Calculations on PrBO3 (praseodymium borate) [P-1, no. 2] with DFT-HSE06 (remark: 4f levels left out) yield a calculated Eg of 6.71 eV.

With r2SCAN+rVV10, we obtain for OsSiS [Pmn21, no. 31] a calculated Eg of 0.87 eV.

With DFT-r2SCAN, we obtain for Dy2MgTa2WN6 [Cmcm, no. 63] (remark: 4f levels left out) a calculated Eg of 0.74 eV.

With r2SCAN+rVV10, we obtain for Ge(TeO3)2 [P21/c, no. 14] a calculated Eg of 4.35 eV.